Task: estimate the optB88-vdW result for orthorhombic ordered KNa₀.₅Li₀.₅Te₀.₅Se₀.₅ in I2₁2₁2₁, orthorhombic.
Answer: K₂NaLiTe₂–K₂NaLiSe₂ mixing energy (P4̄m2 endmembers as reference) 11.08 meV/atom